Computed values

At the DFT (r2SCAN) level, Nb2VCr (C2) shows a N(E) within ~0.4 eV of E_F of 1.027 states/eV per atom, a G_Hill of 43.96 GPa, an isotropic Young's modulus in the Voigt–Reuss–Hill (VRH) scheme of 122.6 GPa, a ΔH_mix relative to V3Cr (Immm) and Nb3Cr (Immm) of 28.81 meV atom⁻¹, a Poisson's ratio (Voigt–Reuss–Hill average) of 0.394 and a longitudinal wave speed c_L in a polycrystal of 5.652 km s⁻¹.

According to DFT (r2SCAN), a Zr(V) center in vanadium disilicide (VSi2) (P3_212) (1 in 9) has a N(E) within ~0.4 eV of E_F of 0.405 states/eV per atom.